Crystal & Symmetry & expt. & Method & Electronic permittivity & Ionic permittivity & Refractive index & Birefringence & Reflectance below the gap & Electronic polarisability [Å³ per formula unit] \\
\hline
Mg3(BO3)F3 & P63/m & Mg3(BO3)F3 (phase not stated): refractive index = 1.5086 (at 589 nm, middle principal value) & DFT (r2SCAN) & 2.27 & 3.26 & 1.51 & 0.020 & 0.041 & 7.35 \\